Simulation summary

At the HSE06 on r²SCAN geometries level, an O atom (bonded to 3 Ga; 3.27 Å from the defect) at interstitial H (charge -1; as a hydroxyl; nearest metals Ga at 2.3 Å, Ga at 2.5 Å, Ga at 2.6 Å, Ga at 2.9 Å and Ga at 3.2 Å) in a-Ga₂O₃ (remark: such values missed their lab check; a learned potential made the glass; metals trap two of the electrons, and in HSE06 such forms are almost never as stable as charge +1; includes a lasting rearrangement of the glass) shows a NQCC C_Q for ¹⁷O of 6.03 MHz.
At the PBE0-D3(BJ) level, gaseous BMe2(hmds) (hmds: bis(trimethylsilyl)amido) shows a r(B-C) between the central atom and the ligand of 1.584 Å, a r(B-N) between the central atom and the ligand of 1.433 Å, an intrinsic atomic orbital charge on the central B of 0.37 e and a net atomic charge of the central boron atom by Bader partitioning of 2.08 e.
According to DFT (r2SCAN), a Zn atom (bonded to 3 O at 1.83 to 2.01 Å) in a-InGaZnO (In:Ga:Zn = 1:3:6) (defect-free, melt-quenched sample 1) (remark: such values missed their lab check; a learned potential made the glass) has a ⁶⁷Zn quadrupolar coupling constant C_Q of 55.8 MHz and an EFG tensor asymmetry of 0.56.
At the rev-vdW-DF2 level, BBB* on Al/Rh-terminated RhAl(110) shows a shortest B-Rh distance (adsorbate B, surface Rh) of 1.97 Å, a shortest B-Al distance (adsorbate B, surface Al) of 2.25 Å and a length of the longest B-B bond within the adsorbed species of 1.62 Å.
At the HSE06 on r²SCAN geometries level, an O atom (bonded to 3 In at 2.02 to 2.11 Å) in In-Ga-O in the amorphous phase (In:Ga at. ratio 3:1) (defect-free, melt-quenched sample 2) (remark: such values missed their lab check; a learned potential made the glass) shows a NQCC C_Q for ¹⁷O of 5.21 MHz.
According to r²SCAN+rVV10, initially clean monoclinic ZrO₂(1̄11) with 1.5 HCl per nm² adsorbed (1.33 nm² slab cell) has a mean net atomic charge (Bader) of added H with 1 O neighbours of 0.59 e and a ⟨d(H–O)⟩ for added H bonded to 1 O of 0.964 Å.
At the DFT (PBEsol) level, Pᵢ in zirconium disilicide (ZrSi₂) (Cmcm, No. 63) (remark: not checked against measurements; a host atom left its site as it relaxed) shows a defect formation energy relative to the lowest-energy P site at the Zr-rich limit where a native defect becomes spontaneous of 4.13 eV, a defect formation energy relative to the lowest-energy P site at the Si-rich limit where a native defect becomes spontaneous of 2.34 eV and a defect formation energy relative to the lowest-energy P site, with chemical potentials halfway between their extremes of 3.22 eV.
According to transition-state theory on optB88-vdW//r²SCAN+rVV10, bis(ethylcyclopentadienyl)ruthenium adsorbed on a full inhibitor layer of N,N-dimethylaniline (bound by PhNMe2 → C8H10N* + ½ H2; 1.9 per nm²) on bare Ru(0001) (1.57 nm² cell) (remark: not checked against measurements; with estimated vibrations) has an Arrhenius Ea for molecular desorption at 250 °C of 0.87 eV, a log10[k_des,mol (s⁻¹)] at 150 °C of 7.9, a log10[k_des,mol (s⁻¹)] at 250 °C of 9.9 and a log10[k_des,mol (s⁻¹)] at 350 °C of 11.2.